Computed values

DFT-r2SCAN gives the (100) surface of TaNbN [P4/nmm] (6.3 Å film) an electron work function of 3.57 eV. DFT-PBE gives the (100) C54 titanium disilicide surface (slab thickness = 7.1 Å) an electron work function of 3.94 eV. When TiSi2 (Fddd) is measured, the work function is 3.95 eV. DFT-PBEsol predicts that a (111) slab of cobalt metal (approximately 10 Å thick, with Pt on the outermost Co sites) has an electron work function of 5.31 eV. DFT-PBE predicts that Se_S (next to 2 Hf and 1 Te) in a sheet of Hf2Te3S3 (1 out of 12) (remark: doubtful) has an electron work function of 4.69 eV. DFT-PBEsol gives the (10-10) trigonal CV2 surface [P-3m1, no. 164] (slab thickness = 7.5 Å) an electron work function of 3.32 eV. DFT-r2SCAN gives the (11-20) rhombohedral dibarium nitride surface [R-3m, no. 166] (slab thickness = 9.9 Å) an electron work function of 2.15 eV. DFT-PBE predicts that the (101) tetragonal copper monoxide surface [P4_2/mmc, no. 131] (slab thickness = 5.1 Å) has an electron work function of 5.64 eV. When CuO (C2/c) is measured, the work function is 5.34 eV (photoemission). DFT-PBE predicts that the (010) surface of NbW2SiGe5 [Cm] (4.7 Å film) has an electron work function of 4.45 eV. DFT-PBE predicts that a (111) slab of Sc3Al (approximately 10 Å thick, with Zr on the outermost Sc sites) has an electron work function of 4.15 eV. rev-vdW-DF2 gives a sheet of ZnSiTe3 [R3m] (3 layers) (remark: doubtful) an electron work function of 5.02 eV. DFT-PBEsol predicts that the (010) orthorhombic ZrWSi surface [Ima2, no. 46] (slab thickness = 9.4 Å) has an electron work function of 3.48 eV. DFT-PBEsol predicts that the (111) B32 LiZn surface (slab thickness = 7.0 Å) has an electron work function of 2.90 eV. DFT (LDA) predicts that a two-dimensional (2D) nanosheet of vanadium oxymonochloride has an electron work function of 5.12 eV. DFT-PBE gives the (001) monoclinic Ti2GeSi3 surface [P2/c, no. 13] (slab thickness = 8.6 Å) an electron work function of 3.81 eV. PW91 predicts that the (11-20) delta1-molybdenum mononitride surface (slab thickness = 7.2 Å) has an electron work function of 4.38 eV. Measurements on MoN (phase not stated) find a work function of 5.33 eV (capacitor top electrode material). WC predicts that the (11-20) trigonal NbVN2 surface [P3m1, no. 156] (slab thickness = 9.3 Å) has an electron work function of 3.67 eV.